First-principles data

| crystal | symmetry | case | functional | remark | result |
|---|---|---|---|---|---|
| gaseous ZrOBr2 | - | name: dibromooxozirconium | ωB97M-V//ωB97X-D3(BJ) | - | Br 4p character of the orbital vacated on vertical ionization 85 %; O 2p character of the orbital vacated on vertical ionization 13 %; root-mean-square radius of the orbital emptied on vertical ionisation 1.9 Å |
| hydroxylated monoclinic ZrO2(-111), with 4.5 bridging OH per nm² | - | reaction O-H* + MoCl5 → O-MoCl4* + HCl at a full inhibitor layer of butylphosphonic acid (bound by BuPO3H2 + OH* → PC4H10O3* + H2O; 4.5 per nm²), less one molecule per cell,, 1.33 nm² cell | HSE06-D3(BJ)//r2SCAN+rVV10 | not checked against measurements; a surface atom is drawn up, over an unknown barrier; other bonds change too; the reference layer relaxed to a lower form | energy of the adsorbed products relative to the separated reactants -1.86 eV |
| Si-H bond cleavage in Si(GeH3)2(SiH3)-H (SiGe cluster model) by aqueous OH⁻ | - | 3 additional explicit H₂O, etchant at 1 mol L⁻¹, associative reaction path | PBE0-D3(BJ)/SMD//B3LYP-D4 | this method missed its lab check; in ωB97M-V/SMD it lies below a neighboring minimum, so is no barrier from that side | relative Gibbs energy of the third transition state (hydrogen transfer, 25 °C, separated reactants = 0) 54.9 kJ/mol |
| splitting of a free MnBr(CO)4 molecule into neutral Mn(CO)4 and Br fragments | - | - | B2GP-PLYP-D3(BJ)//ωB97X-D3(BJ) | not checked against measurements; a ground state's spin is unsure; spin-contaminated | bond dissociation energy (BDE) at 0 K 3.49 eV |
| uncoated Cu2O(111) substrate | - | ordered monolayer of the phosphonic acid C11H25O3P (R-PO(OH)2 → RPO3H* + H*, R = undecyl, H* on a surface anion), 3-molecule cell, 4.84 molecules/nm² | r2SCAN+rVV10 on rev-vdW-DF2 geometries | not checked against measurements; a non-stoichiometric surface may be more stable; not every molecule is bonded to the surface; protons moved, so the layer isn't quite the equation's product; includes a rearrangement of the surface | per-molecule reaction energy ΔE_r (from the uncoated surface and gaseous reactant, ΔE_r < 0 favorable) -2.94 eV |
| TMS-functionalized α-cristobalite SiO2(101) with 2.4 O-TMS and 2.4 OH per nm² | - | O atom (in CO2; bonded to C) of reacted CO2 (turned into C2H3O2 (with CH3 from the slab, on Si)), 0.61 nm⁻² coverage | r2SCAN ΔSCF on r2SCAN+rVV10 geometries | not checked against measurements; one of several forms of this termination; other products may be lower | ΔE_B(O 1s) relative to C-bonded O in CO2 gas -4.36 eV; O 1s binding-energy shift excluding final-state relaxation, relative to O bound to C in gaseous CO2 -2.42 eV; O 1s BE shift due to final-state effects, referenced to O bound to C in CO2 vapor -1.94 eV |
| In-Ga-Zn oxide (amorphous, 2:1:1 metal atomic ratio) | - | O atom (bonded to 2 In, 1 Ga and 1 Zn at 2.04 to 2.11 Å), undefected host, quenched structure no. 3 | r²SCAN | such values missed their lab check; a learned potential made the glass | NQCC C_Q for ¹⁷O 3.16 MHz; η (EFG) 0.50 |
| freestanding anatase (I41/amd) TiO2 (112) slab with 6 cation layers | - | 29 Å² surface cell, 1 HF added to each of the top and bottom faces | one-shot HSE06 on r2SCAN+rVV10 orbitals and geometries | not checked against measurements; sensitive to the arrangement of H | change in ionization potential relative to the bare film (from the bulk VBM, averaged over both surfaces) 0.11 eV |
| Sn_3 cluster supported on a WSe2 monolayer | - | lowest-energy geometry found, no chemical reaction with the support | GGA-PBEsol | the same calculation in r2SCAN+rVV10 missed its lab check; the program warned about an electronic state | cluster binding energy per atom with respect to atoms in vacuum (> 0 if bound) 2.34 eV |
| V_O–Cl complex near the a-HfO2/a-In3GaZn2O8 interface | - | d_int = 0.1 Å (in a-HfO2, from interface #1) | HISS | one site in one model; a lower structure may be missing; not checked against measurements | binding energy of Cl relative to a free Cl atom (positive if bound), Fermi level at the VBM of amorphous In3GaZn2O8 -0.83 eV; chlorine binding energy (positive when bound, relative to the free atom) for a midgap Fermi level in amorphous In3GaZn2O8 0.77 eV; E_b(Cl) at E_F = E_C of a-In3GaZn2O8 (vs. free Cl atom, E_b > 0 means bound) 2.36 eV |
| Pt(111) (clean surface) | - | reaction Ru(chd)(CO)3 → C9H7O3Ru* + H* (by C-H scission; Ru(chd)(CO)3 = tricarbonyl(1,3-cyclohexadiene)ruthenium), surface cell area 1.07 nm², p = 10 Pa | transition-state theory on rev-vdW-DF2//r2SCAN+rVV10 | this method missed its lab check on sticking probabilities; its electronic state is in doubt; with estimated vibrations | log10 of the reactive uptake coefficient at 250 °C 0.0 |
| Ge | Fd-3m | interstitial He at the coherent twin boundary on (111), charge 0, relative to its lowest site in the bulk | PBEsol on rescaled r2SCAN geometries (VASP) | not checked against measurements | E_site at d = 0.0 Å from the fault center (next to 6 Ge) -0.246 eV |
| star-C4 adsorbed on Si-terminated NiSi2(111) | - | star-C4: three bare carbon atoms around a fourth | optB88-vdW//rev-vdW-DF2 | the same calculation in rev-vdW-DF2 missed its lab check; the surface itself rearranges | formation energy referenced to gas-phase CH4 and H2 10.26 eV |
| gas-phase reaction SiH2(NMe2)2 + NH3 → SiH(NH2)(NMe2)2 + H2 | - | - | transition-state theory on ωB97M-V//PBE0-D3(BJ) | not checked against measurements; the barrier from the reactants' complex may be much higher | log10(k_obs/s⁻¹) under pseudo-first-order conditions, 100 Pa co-reactant, 200 °C -14.4; log10(k_obs/s⁻¹) under pseudo-first-order conditions, 100 Pa co-reactant, 300 °C -11.6; log10(k_obs/s⁻¹) under pseudo-first-order conditions, 100 Pa co-reactant, 400 °C -9.6 |
| α-aluminium trifluoride | R-3c, No. 167 | interstitial B, μ_i = μ_i(pure element) for every species | r2SCAN with HSE06 band edges | a lower state may be missing; not checked against measurements | energy of defect formation with the Fermi level at the gap centre 4.61 eV; thermodynamically stable charge state at E_F = E_VBM + E_g/2 1 e |
| vacuum-separated Hf0.5Zr0.5O2 (111) slab containing 4 cation planes and constructed from the non-centrosymmetric orthorhombic structure (space group Pca2_1) | - | polar axis along c, alternating Hf and Zr planes, clean surfaces | r2SCAN+rVV10 | not checked against measurements; includes the effect of the field from its faces' net charge | surface excess energy per unit area relative to the parent crystal, averaged over both sides 1.630 J/m^2; E_rel (reference: bulk monoclinic P21/c) 615.9 meV per cation |
| iridium | - | substitutional Ta | RPBE | the same calculation in PBEsol missed its lab check | relaxation volume 3.0 Å^3; strain derivative of the formation energy under tensile biaxial strain in the (111) plane -92 meV/%; formation energy change per unit tensile strain under [100] uniaxial stress -27 meV/% |
| Mo(CO)2(NO)(a) → Mo(CO)2(a) + NO(a) on the molybdenum (111) surface | - | - | r2SCAN+rVV10//rev-vdW-DF2 | the same calculation in rev-vdW-DF2 missed its lab check | forward barrier E_a,fwd, referenced to the adsorbed reactant 0.45 eV |
| In-Ga-Zn oxide (amorphous, 2:1:2 metal atomic ratio) | - | In atom (bonded to 5 O; to 6 O without the defect; 2.45 Å from the defect) at an O vacancy (charge 0; the missing O was bonded to 2 In and 2 Zn; nearest metals Zn at 1.8 Å, In at 1.9 Å, Zn at 2.2 Å, In at 2.5 Å and In at 2.9 Å) | LAK on r2SCAN geometries | such values missed their lab check, which had only other elements; a learned potential made the glass; it may ionize in a larger cell | ¹¹⁵In NQCC (C_Q) 267 MHz |
| otherwise clean AlN(11-20) | - | reaction NH2* → NH* + H* (decomposition of an adsorbed fragment; the group's H moves to a surface N atom that is three or more bonds from its site, and its N atom bonds to a surface Al atom that is two bonds from its site) at two bonded surface atoms (Al-NH2 and N-H), in-plane supercell area of 1.07 nm² | rev-vdW-DF2//r2SCAN+rVV10 | not checked against measurements | reaction energy 1.51 eV |
| reduced-density amorphous InGaZnO4 (ρ = 5.24 g cm⁻³) | - | O atom (neighbours Zn at 1.92 Å (which has 3 O), Zn at 2.07 Å (5 O), In at 2.15 Å (5 O), In at 2.18 Å (4 O); 2.98 Å from the defect) at interstitial H (charge -1; as H on metal; nearest metals In at 1.7 Å, Ga at 3.1 Å, Ga at 3.5 Å, Zn at 3.7 Å and Ga at 3.7 Å) | r2SCAN ΔSCF | not checked against measurements; a learned potential made the glass; usually not the lowest form at this charge; without the cell's charged background, about 0.2 eV higher per unit of positive charge | O 1s core-level shift (CLS) from the mean O binding energy in the pristine film 0.24 eV |
| gas-phase reaction SeH(iPr) → Se + C3H8 | - | - | r2SCAN-D4//PBE0-D3(BJ) | not checked against measurements | reaction enthalpy at 298 K 166.9 kJ/mol |
| a Ga vacancy near the interface of pseudomorphic Al0.5Ga0.5N on GaN(0001) | - | 6.0 Å into the Al0.5Ga0.5N from interface 2, the N face, (000-1), of GaN against Al0.5Ga0.5N, at a site bonded to 4 N | HSE | one site in one model; a metastable level; the defect moves or rebonds away from this site; this method missed its lab check | defect transition level (+3/+2) above E_V of GaN 0.83 eV; E_c − E(+3/+2), GaN 2.38 eV; defect transition level (+3/+2) above E_V of Al0.5Ga0.5N 1.30 eV; E_c − E(+3/+2), Al0.5Ga0.5N 2.85 eV |
| one cesium atom on an unsupported 1H-phase WSe2 monolayer with one selenium vacancy on the upper side | - | adsorption minimum, atom coming from beneath the sheet | r2SCAN+rVV10 | this method missed its lab check | Δz from the sheet mid-plane (positive upward) -4.59 Å |